Simulation summary

When the Ca-Zn compound CaZn5 in P6/mmm is calculated with PET-OMAD-S (machine-learned potential) (remark: without LO-TO splitting), the maximum zone-center phonon frequency (no LO-TO splitting) is 233 cm-1.
We ran PBEsol on the Mo-W compound MoW2 in Immm and found that its lowest Γ-point phonon frequency excluding acoustic modes (imaginary reported as negative) is -46.37 cm-1.